1. WF5 + SiH3F abstraction channel of the gas-phase WF6 + SiH3 reaction: CCSD(T)//ωB97X-D3(BJ) (remark: the same calculation in ωB97M-V missed its lab check on transition metals' reaction enthalpies; strong spin-orbit coupling is left out) 298 K reaction enthalpy -131.7 kJ/mol
2. WOCl3 + CH3Cl abstraction channel of the gas-phase WOCl4 + CH3 reaction: CCSD(T)//ωB97X-D3(BJ) (remark: the same calculation in ωB97M-V missed its lab check on transition metals' reaction enthalpies; strong spin-orbit coupling is left out) 298 K reaction enthalpy -62.0 kJ/mol
3. gas-phase protolysis Ni(CH2CHCH2)Cp + CH3OH → Ni(CH3O)Cp + CH3CHCH2: PW6B95-D3(BJ)//ωB97X-D3(BJ) (remark: the same calculation in ωB97M-V missed its lab check on transition metals' reaction enthalpies) 298 K reaction enthalpy 10.5 kJ/mol
4. the gas-phase reaction CH3CH(CH3)CHC(CH3)CH3 → Hdmpd + H2, Hdmpd: 2,4-dimethyl-1,3-pentadiene: PBE0-D3(BJ) (remark: not checked against measurements) ΔH_298K of reaction 126.4 kJ/mol, entropy of reaction at 298 K and 1 bar 123 J/(mol K)
5. gas-phase reaction Ir(hfac)(CO)2 → Ir(CO)2 + hfac, hfac: hexafluoroacetylacetonate: ωB97M-V//PBE0-D3(BJ) (remark: not checked against measurements; spin-orbit coupling is treated only roughly) ΔH_298K of reaction 434.6 kJ/mol
6. the gas-phase reaction Co(EtCp)2 + HF → Co(EtCp)F + EtCpH: ωB97M-V//PBE0-D3(BJ) (remark: not checked against measurements; a ground state's spin is unsure) ΔH_298K for the reaction 56.3 kJ/mol, free energy change ΔG for the reaction at 298 K, 1 bar 31 kJ/mol, free energy change ΔG for the reaction at 500 K, 1 bar 16 kJ/mol, free energy change ΔG for the reaction at 700 K, 1 bar 2 kJ/mol
7. gas-phase reaction Si(CH3)3(OC(CH3)(CHC(CH3)(O))) → Si(CH3)3(OC(CH3)(CHCO)) + CH3: rev-vdW-DF2//PBE0-D3(BJ) ΔH_298K of reaction 341.6 kJ/mol
8. gas-phase reaction VI4 + H2O → VI3(OH) + HI: ωB97M(2)//PBE0-D3(BJ) (remark: not checked against measurements) ΔH_298K for the reaction 36.6 kJ/mol